Simulation summary

Crystal; Case; Theory; Remark; Oxygen-17 quadrupolar coupling C_Q [MHz]; η (EFG)
amorphous InGaZnO4 of low density (5.53 g/cm³); "O atom (bonded to 1 In and 3 Zn; 3.86 Å from the defect) at an O vacancy holding one H (charge +1; as H on metal; the missing O was bonded to 1 Ga and 3 Zn; nearest metals Ga at 1.9 Å, Zn at 2.1 Å, Zn at 2.7 Å, Zn at 3.3 Å and Zn at 3.4 Å)"; r²SCAN; "such values missed their lab check; a learned potential made the glass; the sign means little, as η is near 1"; -3.19; 0.97